Computed values

## amorphous InGaZnO4 (cooled at 270 K/ps), O atom (neighbours Zn at 1.98 Å (which has 4 O), Zn at 1.99 Å (5 O), In at 2.04 Å (4 O), Zn at 2.18 Å (4 O); 3.21 Å from the defect) at an O vacancy (charge +2; the missing O was bonded to 2 In and 1 Ga; nearest metals Ga at 1.9 Å, In at 2.4 Å, In at 2.6 Å, Ga at 3.5 Å and Ga at 3.5 Å)
LAK on r2SCAN geometries results
remark: such values missed their lab check; a learned potential made the glass
quadrupole coupling C_Q of ¹⁷O: -3.52 MHz
field-gradient asymmetry η: 0.67